Simulation summary

- indium gallium oxide (amorphous, 2 In per 1 Ga), O atom (bonded to 4 In; 2.61 Å from the defect) at an O vacancy with one H 4.3 Å away (charge -1; as H on metal; the missing O was bonded to 2 In and 1 Ga; the metals nearest to the vacant site are In at 1.8 Å, In at 2.0 Å, In at 2.2 Å, In at 2.3 Å and In at 3.8 Å): LAK on r2SCAN geometries (remark: such values missed their lab check; a learned potential made the glass; it may ionize in a larger cell; metals trap two of the electrons, and in HSE06 such forms are almost never as stable as charge +1) electric quadrupole coupling constant C_Q of the O-17 nucleus 2.93 MHz
- indium gallium oxide (amorphous, 1 In per 2 Ga), O atom (bonded to 1 In and 2 Ga at 1.80 to 2.20 Å), quenched, defect-free, sample ID 4: LAK on r2SCAN geometries (remark: such values missed their lab check; a learned potential made the glass) electric quadrupole coupling constant C_Q of the O-17 nucleus 4.55 MHz
- gallium zinc oxide (amorphous, 1 Ga per 1 Zn), O atom (bonded to 2 Ga and 1 Zn; 3.57 Å from the defect) at an O vacancy (charge 0; the missing O was bonded to 1 Ga and 2 Zn; nearest metals Zn at 1.4 Å, Ga at 1.7 Å, Zn at 1.9 Å, Ga at 3.1 Å and Ga at 3.4 Å): HSE06 on r2SCAN geometries (remark: such values missed their lab check; a learned potential made the glass) electric quadrupole coupling constant C_Q of the O-17 nucleus 4.45 MHz
- amorphous Ga-Zn oxide (Ga:Zn = 2:1), O atom (bonded to 2 Ga and 1 Zn; 2.59 Å from the defect) at interstitial H (charge -1; as H on metal; nearest metals Ga at 1.6 Å, Zn at 2.1 Å, Ga at 2.3 Å, Ga at 2.9 Å and Ga at 3.1 Å): LAK on r2SCAN geometries (remark: such values missed their lab check; a learned potential made the glass; usually not the lowest form at this charge; includes a lasting rearrangement of the glass) electric quadrupole coupling constant C_Q of the O-17 nucleus 3.12 MHz